Simulation summary

rhombohedral AlCOSc (space group R-3m) was studied in hybrid DFT (HSE06), where its formation enthalpy equals -1.87 eV atom⁻¹. Within OFR2, tetragonal Au2SiTe4Zn (space group I-42m) is found to have a formation enthalpy of -0.10 eV atom⁻¹. Measurements on C2Mo3 (phase not stated) find a formation enthalpy of -64 kJ/mol. Within hybrid DFT (HSE06), rhombohedral C2Mo3 (space group R-3c) is found to have a formation enthalpy of -0.08 eV atom⁻¹. Within vdW-DF, tetragonal Pd5Sn7 (space group I4mm) (remark: doubtful: it includes the strain energy of another functional's geometry) is found to have a formation enthalpy of -0.20 eV atom⁻¹. Within DFT (r2SCAN), ZrMoSn2S8 (space group C2/m) is found to have a formation enthalpy of -0.79 eV atom⁻¹. Within DFT (r2SCAN), hexagonal GaMgSc (space group P63/mmc) is found to have a formation enthalpy of -0.49 eV atom⁻¹. Within MACE-MPA-0 (machine-learned potential), Ta2V2CN3 (space group Pmm2) is found to have a formation enthalpy of -0.78 eV atom⁻¹. tetragonal LiMg2NTe (space group P4/mmm) was studied in optB86b-vdW (remark: doubtful: it includes the strain energy of another functional's geometry), where its formation enthalpy equals -0.87 eV atom⁻¹.